Computed values

Stillinger-Weber (force field) predicts that Zn5CdS3Se3 [Cm, No. 8] (-1.5% (001) biaxial strain, out-of-plane dimension fixed) has a strain energy per atom of 5.291 meV per atom and an average in-plane normal stress (+ tensile, − compressive) of -2.666 GPa.
PET-MAD-S 1.6 (machine-learned potential) gives high-temperature clinoenstatite (MgSiO3) ((001) biaxial strain, ε = +3%) a strain energy per atom of 11.07 meV per atom and an average in-plane normal stress (+ tensile, − compressive) of 5.261 GPa.